Calculated properties

crystal  space group  system  experiment  method  remark  result
BaNiIn  P6₃/mmc  -  -  PBEsol  -  lowest optical phonon frequency at Γ (imaginary shown as negative) 55.15 cm⁻¹
MoPt₈  I4/mmm  -  -  LDA  -  D(E) averaged from about 0.2 eV below to about 0.2 eV above E_F 1.003 states/eV per atom
scheelite-type hafnium germanate  -  under uniaxial strain of +1.2% in the [100] direction  -  HSE06  -  theoretical minimum direct energy gap 6.251 eV
SrTiP2O8  C2/m  on the lattice of SrHfP2O8  unstrained SrTiP2O8 (phase not stated): optical gap = 3.6 eV (UV absorption edge, UV-Vis absorption)  HSE06  -  theoretical E_gap 4.15 eV
YNb₂Al₄  I4/mmm  -  -  PBEsol  -  bulk modulus B_0 119 GPa
TaFeCoPb  F-43m  -  -  PET-OMat-S (machine-learned potential)  without LO-TO splitting  highest Γ-point phonon frequency 191 cm⁻¹
zinc telluride (ZnTe)  P6₄22  biaxially strained by -2.4% in the (112̄0) plane  -  SevenNet-0+D3(BJ) (machine-learned potential)  -  lowest optical phonon frequency at Γ (imaginary shown as negative) 23.08 cm⁻¹
ScGaAlN₃  P3m1  biaxially strained by +0.75% in the (0001) plane  -  r2SCAN  -  lattice constant a 3.049 Å; lattice parameter c 7.328 Å; volumetric mass density 5.169 g/cm3; mean nearest-neighbor separation 2.118 Å; shortest Al–neighbor distance in the first coordination shell 2.090 Å; longest Al bond length in the first coordination shell 2.093 Å
TiZr₃N₄  Pmmm  -  -  LDA (VWN)  -  D(E) averaged from about 0.2 eV below to about 0.2 eV above E_F 0.354 states/eV per atom
YB  R-3m  -  -  r2SCAN  -  in-plane ρλ product 9.203 10⁻¹⁶ Ω m²; (ρλ)_c 18.95 10⁻¹⁶ Ω m²
Cd₂Zn₃Al  R3̄m  -  -  HSE06  -  heat of formation 0.09 eV atom⁻¹
In5GaAl2O12  P1  +3% biaxial strain in the (100) plane, other dimensions held  -  PBEsol  -  static k value 14.6
AuGeSb  P3m1  -  -  LDA  -  D(E) averaged from about 0.2 eV below to about 0.2 eV above E_F 0.440 states/eV per atom; mean Fermi velocity ⟨v_F⟩ 11.61 10⁵ m/s
MgCd3Rh4Ge2  Cm  -  -  r2SCAN  -  D(E) averaged from about 0.4 eV below to about 0.4 eV above E_F 0.405 states/eV per atom; ω_max(Γ) of the simulation cell 322.9 cm⁻¹; alloy formation enthalpy from the Immm parent compounds Mg₂Rh₂Ge and Cd₂Rh₂Ge -0.144 meV/atom
NaCa2BiO  P4/mmm  -  -  PBEsol  -  electron effective mass 0.12 m₀
Ba2CaAl2As4  C2/m  -  -  PBEsol  -  volume 26.2 Å³ per atom